Crystal  Space group  Method  Result
C9H16O5S  P21  r2SCAN+rVV10 shifted to the HSE06 gap  refractive index in the long-wavelength limit 1.63; high-frequency dielectric constant ε∞ 2.65; optical constant n at 589 nm 1.64; optical anisotropy Δn in the long-wavelength limit 0.037; refractive-index anisotropy at 589 nm 0.039; νd 62
Ba2VO3F  Pmmn  r2SCAN+U shifted to the HSE06 gap  refractive index in the long-wavelength limit 1.93; high-frequency dielectric constant ε∞ 3.72; optical constant n at 589 nm 1.97; optical anisotropy Δn in the long-wavelength limit 0.049; refractive-index anisotropy at 589 nm 0.050; νd 29
alpha-cesium pentaborate  -  r2SCAN shifted to the HSE06 gap  refractive index in the long-wavelength limit 1.56; high-frequency dielectric constant ε∞ 2.42; optical constant n at 589 nm 1.57; optical anisotropy Δn in the long-wavelength limit 0.064; refractive-index anisotropy at 589 nm 0.066; νd 80
Tl4PuCl7  C2/m  r2SCAN+rVV10 shifted to the HSE06 gap  refractive index in the long-wavelength limit 1.86; high-frequency dielectric constant ε∞ 3.48; optical constant n at 589 nm 1.90; optical anisotropy Δn in the long-wavelength limit 0.051; refractive-index anisotropy at 589 nm 0.056; νd 39
Ca3PbH2  Cmcm  r2SCAN shifted to the HSE06 gap  refractive index in the long-wavelength limit 3.53; high-frequency dielectric constant ε∞ 12.5; optical constant n at 589 nm 3.19; optical anisotropy Δn in the long-wavelength limit 0.302; refractive-index anisotropy at 589 nm 0.069; E_onset (direct absorption, α = 1/μm) 1.19 eV
Li2CuSb  F-43m  r2SCAN shifted to the HSE06 gap  refractive index in the long-wavelength limit 3.64; high-frequency dielectric constant ε∞ 13.2; optical constant n at 589 nm 5.12; E_onset (direct absorption, α = 1/μm) 1.89 eV; calculated absorption onset energy minus bandgap 0.95 eV; E_onset (direct absorption, α = 10/μm) 2.06 eV
C24H22N4O6  P-1  r2SCAN+rVV10 shifted to the HSE06 gap  refractive index in the long-wavelength limit 1.91; high-frequency dielectric constant ε∞ 3.64; optical constant n at 589 nm 2.04; optical anisotropy Δn in the long-wavelength limit 0.659; refractive-index anisotropy at 589 nm 0.885; E_onset (direct absorption, α = 1/μm) 2.76 eV
C18H12F2O6  P21/c  r2SCAN+rVV10 shifted to the HSE06 gap  refractive index in the long-wavelength limit 1.71; high-frequency dielectric constant ε∞ 2.92; optical constant n at 589 nm 1.74; optical anisotropy Δn in the long-wavelength limit 0.268; refractive-index anisotropy at 589 nm 0.291; νd 30